PBE+D3(BJ) predicts that GaAlSb2(11-20) surface in R3m (slab thickness = 8.8 Å) (remark: doubtful: it includes the strain energy of another functional's geometry) has a γ_surf of 0.68 J/m2.

PET-OMAD-S (machine-learned potential) gives CoNiB2(100) surface in C2/m (slab thickness = 10.8 Å) a γ_surf of 2.40 J/m2.

GGA-PBEsol gives the (11-20) surface of LiFeSSe in P3m1 (5.3 Å film) (remark: doubtful: it includes the strain energy of another functional's geometry) a γ_surf of 0.23 J/m2.

GGA-PBE gives the (001) surface of W2C in Pbcn (10.4 Å film) (remark: doubtful: it includes the strain energy of another functional's geometry) a γ_surf of 3.42 J/m2.

PET-OMAD-S (machine-learned potential) gives the (001) surface of Ruddlesden-Popper Ba2SnO4 in I4/mmm (6.6 Å film) a γ_surf of 0.52 J/m2.

PET-MAD-S 1.6 (machine-learned potential) predicts that the (001) facet of ScB12 (scandium dodecaboride) in Fm-3m (slab thickness = 7.4 Å) has a γ_surf of 3.83 J/m2.

GGA-PBE gives the (001) facet of FeB (iron monoboride) in Cmcm (slab thickness = 5.9 Å) a γ_surf of 3.04 J/m2.

SevenNet-0 (machine-learned potential) gives Zr2SnSiO8(100) surface in I-4m2 (slab thickness = 6.8 Å) a γ_surf of 0.51 J/m2.